DFT results

Compound	Symmetry	Case	observed	Method	Result
Cu7Cd4Ge	P-1	-	-	r2SCAN	G-modulus 29 GPa; Young's modulus (Y) 79 GPa
CrGe	P213	(100) surface	-	r2SCAN	work function 4.3 eV
cubic YPd3S4	Pm-3n	-	-	r²SCAN+rVV10	total magnetic moment per atom 0.0 Bohr magnetons per atom
monoclinic Ba2Bi2O5	P2_1/c	aluminum interstitial	-	r²SCAN, against HSE06's band edges	distance of the deepest charge transition level from the closer band edge 0.81 eV
rhombohedral YHf3N4	R-3m	-	-	r2SCAN	E_f -1.9 eV atom⁻¹
monoclinic K2GeSe4	P2_1/c	-	-	r²SCAN+rVV10	atomic volume 30 Å^3/atom
tetragonal Li2BrCl	P4/mmm	-	-	r2SCAN	ρ 2.87 g/cm³; ΔE vs. competing phases 19 meV per atom; E_coh per atom 3.33 eV atom⁻¹
monoclinic indium fluoride (InF3)	C2/m	-	InF3 (R-3c): formation enthalpy = -1189 kJ/mol	r2SCAN	E_f -2.7 eV atom⁻¹
Sc2Se2S	Fddd	-	-	r²SCAN+rVV10	ρ 4.07 g/cm³; ΔE vs. competing phases 4 meV per atom; E_coh per atom 5.43 eV atom⁻¹
tetragonal Cu8Zn16GaAl7S32	I-42m	-	-	B3LYP	atomic volume 20 Å^3/atom
Nb4GaB	P4/mcc	(111) surface	-	r2SCAN	surface energy per unit area 2.7 J/m2
monoclinic FePtSb4	P2/m	(101) surface	-	r2SCAN	work function 4.6 eV